First-principles data

MoIr₂ in Pnma was studied in PBEsol, where its density of states within about 0.4 eV of the Fermi energy equals 0.532 states/eV per atom.
Within r²SCAN+rVV10, a Bi-for-Ru substitution in modified-fluorite RuO₂ (doped with 12.5% bismuth) is found to have a density of states within about 0.4 eV of the Fermi energy of 0.564 states/eV per atom.
A Zr-for-Ti substitution (site 1 of 6) in Ti₆V₂CN₃ in Cm (1 in every 18 substituted) was studied in r²SCAN+rVV10, where its density of states within about 0.4 eV of the Fermi energy equals 0.600 states/eV per atom.
Within r²SCAN+rVV10, a Fe-for-Mo substitution (site 3 of 3) in TaMo₃Se₈ in Pm (1 in every 6 substituted) is found to have a density of states within about 0.4 eV of the Fermi energy of 0.145 states/eV per atom.
Within BEEF-vdW, a neutral Te-on-As antisite in Sc₃As₂Te in I4/mmm (30 atoms/cell) is found to have a density of states within about 0.4 eV of the Fermi energy of 0.416 states/eV per atom.
Cu₅AuSn₂ in Amm2 was studied in BLYP, where its density of states within about 0.4 eV of the Fermi energy equals 0.266 states/eV per atom.
Within PBEsol, Nb3Rh2Cu2Al in Pmm2 is found to have a density of states within about 0.4 eV of the Fermi energy of 0.716 states/eV per atom.
Within HSE06, Hf₃Zn₂Pb in P4/mmm is found to have a density of states within about 0.4 eV of the Fermi energy of 0.536 states/eV per atom.